First-principles data

Ti$_{4}$NiZn$_{5}$ (P4/mmm) | r2SCAN meta-GGA | states at the Fermi level per eV per atom of its element (Ti 3d): 0.88 | states at the Fermi level per eV per atom of its element (Ni 3d): 0.68 | states at the Fermi level per eV per atom of its element (Zn 3d): 0.016
As$_{2}$Se$_{3}$ (P2$_{1}$/m) | r2SCAN+rVV10 | shear modulus: 19.6 GPa | Young's modulus: 48.0 GPa | Poisson ratio: 0.23 | density: 5.37 g/cm³ | hydrostatic bulk modulus: 23.5 GPa | universal anisotropy index: 2.3 [expt.: As2Se3 (amorphous): shear modulus 7 GPa, Poisson's ratio 0.294 (298 K), bulk modulus 14.37 GPa (298 K, adiabatic); As2Se3 (amorphous, glass): Young's modulus 18.3 GPa, density 4.64 g/cm³]